First-principles data

## CaNi5In in R-3m
r2SCAN results
number of electrons in occupied 3d states per Ni atom: 8.9
band center ε_3d − EF of occupied Ni states: -1.83 eV
number of electrons in occupied 5s states per In atom: 1.4
band center ε_5s − EF of occupied In states: -6.30 eV
number of electrons in occupied 5p states per In atom: 2.6
band center ε_5p − EF of occupied In states: -3.22 eV

## C16H15NO2 in P1
r2SCAN+rVV10 results
number of electrons in occupied 2p states per N atom: 3.8
VBM-referenced center of mass of the occupied N 2p partial DOS: -5.39 eV

## TmIr in Pm-3m
r2SCAN results
mean net atomic charge of Tm from Bader analysis: 1.61 e
mean net atomic charge of Ir from Bader analysis: -1.61 e

## CaBiGaB2O7 in Cmm2
r2SCAN shifted to the HSE06 gap results
photon energy hν at the 1 per micron onset of direct absorption: 5.16 eV
computed blueshift of the absorption onset from the bandgap: 0.18 eV
photon energy hν at the 10 per micron onset of direct absorption: 5.28 eV
direct optical absorption coefficient α at λ = 589 nm: 0.00 per μm
photovoltaic efficiency limit of a 0.5 μm film from direct optical transitions: 0.0 %

## CsBaCo2Br8 in P-1
r2SCAN+U+rVV10 results
Cs-site Vzz: -5.37 ×10²¹ V/m²
asymmetry parameter of the electric field gradient at Cs: 0.63
abs(CQ) for Cs: 0.446 MHz
max. NQR freq. (Cs): 0.092 MHz
Ba-site Vzz: 3.75 ×10²¹ V/m²
asymmetry parameter of the electric field gradient at Ba: 0.42

## Ta4Nb5Pd in P4/mmm
r2SCAN results
elastic shear modulus: 46.6 GPa
Young's modulus: 129 GPa
Poisson's ratio: 0.39
mass density: 12.1 g/cm^3
bulk modulus of elasticity: 190 GPa
universal anisotropy index (5G_V/GR + KV/KR − 6): 0.09

## CaLa4Cu6S10 in P-1
r2SCAN results
convex hull distance ΔE_hull: 4 meV atom⁻¹
atomization energy per atom: 4.93 eV per atom
mass density: 5.16 g/cm^3

## YRhO3 in Cmcm
r2SCAN results
mean net atomic charge of Y from Bader analysis: 2.21 e
mean net atomic charge of Rh from Bader analysis: 1.29 e
mean net atomic charge of O from Bader analysis: -1.17 e

## Tl2PaZr2Se6 in C2/m
r2SCAN+rVV10 results
magnetization: 0.11 T
degree of spin polarisation at the Fermi energy: 46 %

## La3NbSb5 in P63/mcm
r2SCAN+rVV10 results
ωp: 2.75 eV
rms band velocity at the Fermi level: 4.25 ×10⁵ m/s
λ × ρ0: 33.9 ×10⁻¹⁶ Ω m²
lowest plasma frequency ωp: 2.00 eV
maximum plasma energy ħω_p: 3.84 eV
ρλ along the most favorable axis: 20.0 ×10⁻¹⁶ Ω m²

## SrCaSb in I4/mmm
r2SCAN+rVV10 shifted to the HSE06 gap results
RI (long-wavelength limit): 3.26
high-frequency dielectric constant: 10.6
optical constant n at 589 nm: 2.67
long-wavelength birefringence: 0.076
birefringence at a wavelength of 589 nm: 0.883
photon energy hν at the 1 per micron onset of direct absorption: 0.75 eV

## ScAsS3 in Pnma
r2SCAN+rVV10 results
incompressibility: 30 GPa